First-principles data

HISS gives tetragonal ZnCu2GeTe4 (space group I-4) a volume per atom of 27.2 Å³ per atom.

BLYP gives cubic Ag3AsSe4 (space group P-43m) ((111) plane strained biaxially by -2.4%) a volume per atom of 29.1 Å³ per atom.

PET-MAD-S 1.6 (machine-learned potential) predicts that Ti2NbGe6 (space group C222) has a volume per atom of 15.9 Å³ per atom.

r2SCAN gives ZrRu2Si (space group Fm-3m) a volume per atom of 14.8 Å³ per atom.

EAM (force field) gives MoNiAl2 (space group Fm-3m) (+2% biaxial strain in the (001) plane) a volume per atom of 15.1 Å³ per atom.

r2SCAN predicts that orthorhombic Pd3PtW2 (space group Pmm2) has a volume per atom of 14.9 Å³ per atom.

LDA gives monoclinic InGa2AsS3 (space group Cm) a volume per atom of 22.8 Å³ per atom.

HSEsol gives orthorhombic V2N (space group Pnnm) a volume per atom of 9.9 Å³ per atom.

r2SCAN predicts that rhombohedral Al2GaIn2N5 (space group R3m) has a volume per atom of 12.6 Å³ per atom.

PBEsol predicts that tetragonal Ag2SeI4 (space group I4/m) has a volume per atom of 33.3 Å³ per atom.

MACE-MPA-0 (machine-learned potential) gives TiMnGa2 (space group P4/mmm) a volume per atom of 14.7 Å³ per atom.

LDA predicts that tetragonal InSbS2 (space group P4/mmm) has a volume per atom of 22.5 Å³ per atom.

PBEsol gives cubic VCo (space group Pm-3m) a volume per atom of 11.7 Å³ per atom.

PET-MAD-S 1.6 (machine-learned potential) gives trigonal In6PBi4Sb (space group P3m1) a volume per atom of 35.6 Å³ per atom.

HSE06 predicts that AuInSn (space group F-43m) has a volume per atom of 24.3 Å³ per atom.

optB88-vdW predicts that rhombohedral GaAl2N3 (space group R3) has a volume per atom of 11.0 Å³ per atom.

r2SCAN gives Sr2RhAl (space group R3m) a volume per atom of 33.2 Å³ per atom.

optB86b-vdW gives hexagonal LuNaO2 (space group P63/mmc) (4 GPa) a volume per atom of 12.8 Å³ per atom.

PBEsol gives tetragonal LuBaTe2 (space group P4/mmm) a volume per atom of 33.5 Å³ per atom.

PBEsol gives Li3PSe4 (space group P-43m) a volume per atom of 30.3 Å³ per atom.

PET-OMat-S (machine-learned potential) predicts that tetragonal CuRhZn2 (space group P4mm) has a volume per atom of 13.7 Å³ per atom.

SG4 gives rhombohedral Mo2Ru2Nb3 (space group R-3m) a volume per atom of 15.6 Å³ per atom.

r2SCAN gives orthorhombic SnZn2O4 (space group Pbam) a volume per atom of 11.5 Å³ per atom.

r2SCAN predicts that tetragonal Li3NaCs4Se4 (space group I-42m) has a volume per atom of 30.4 Å³ per atom.